Formula & System & Method & Remark & Ionization energy [eV] \\
\hline
PbSe & two-dimensional crystal, biaxially strained in plane by -2% & LAK & - & 4.21 \\
YSnSbTe4 & two-dimensional crystal & revTPSS & doubtful & 5.95 \\
GeSb2Te4 & two-dimensional crystal & DFT-PBEsol & doubtful & 4.55 \\
GeBi2S2Te2 & two-dimensional crystal, uniaxial ΔL/L0 = +0.8% along the in-plane direction orthogonal to a shortest lattice vector & WC & doubtful & 5.46 \\